BaVFeO4 (Cm) / r2SCAN meta-GGA / largest atomic spin magnetic moment 3.860 μ_B
InGd₃N (Pm3̄m) / GGA-PBE / largest atomic spin magnetic moment 6.849 μ_B
VLi₂Na₃O₄ (Pmn2₁) / PBE+U / largest atomic spin magnetic moment 1.840 μ_B
NbTi₂ZrO₈ (P1̄) / GGA-PBE / largest atomic spin magnetic moment 0.255 μ_B
Mg5Cu2O7 (C2/m) / HSE03 / largest atomic spin magnetic moment 0.774 μ_B
rhodochrosite (MnCO₃) (R3̄c), (101̄0) in-plane biaxial strain of +2%, no out-of-plane cell relaxation / GGA-PBE / largest atomic spin magnetic moment 4.840 μ_B [expt.: unstrained MnCO3 (calcite, R-3c): ordered moment = 5 μB (for Mn)]
Ti₂NiMnO₆ (R3) / GGA-PBEsol (remark: not the ground state) / largest atomic spin magnetic moment 4.210 μ_B
PtCrRb₄F₁₂ (R3̄m) / GGA-PBEsol / largest atomic spin magnetic moment 2.047 μ_B
MgSb2VO6 (R3) / r2SCAN meta-GGA / largest atomic spin magnetic moment 1.000 μ_B
CoCdO₂ (Cmmm) / r2SCAN meta-GGA / largest atomic spin magnetic moment 2.615 μ_B
Ti₂NiMgO₆ (R3), (0001) in-plane biaxial strain of +2%, no out-of-plane cell relaxation / GGA-PBEsol / largest atomic spin magnetic moment 1.511 μ_B / strain energy per atom 11.46 meV/atom / half-trace of the in-plane stress tensor (compression negative) 9.011 GPa
Sn₂Cu₂Ni₃Co (Pm), (010)-plane biaxial strain: +0.8% / GGA-PBEsol (remark: doubtful) / largest atomic spin magnetic moment 0.416 μ_B
Cr₄NiMgO₈ (F4̄3m), (111)-plane biaxial strain: +2.4% / DFT-LDA / largest atomic spin magnetic moment 2.696 μ_B
CoLa₂SiO₆ (P4/mmm) / vdW-DF (remark: doubtful) / largest atomic spin magnetic moment 1.320 μ_B
Mg2MnAlO5 (Ima2) / r2SCAN meta-GGA / largest atomic spin magnetic moment 3.740 μ_B
Mn₃Ba₂LiO₆ (Fmmm) / r2SCAN meta-GGA / largest atomic spin magnetic moment 3.230 μ_B